Calculated properties

Q: What does a mean-field microkinetic model on rev-vdW-DF2 (worse than guessing on published processes) give for thermal ALD of ScSi on Sc/Si-terminated ScSi(010) (axes c < a < b) from Sc(Me-amd)3, then SiH2I2 (doses: 10 Pa for 2 s then 100 Pa for 10 s, with 5 s purges, Me-amd: N,N'-dimethylacetamidinate) (remark: this model missed its lab check; the model has no silicide that is richer in Si; the model has no sink for the precursor's carbon, so any that stays limits growth; some by-products' volatility is assumed; no growth of ScSi, with solid SiC favoured; that may be false, as this functional puts deposition too far uphill)?
A: The net Sc GPC at 100 °C is 0.00 atoms/nm², the net Sc GPC at 300 °C is 0.00 atoms/nm² and the net Sc GPC at 400 °C is 0.018 atoms/nm².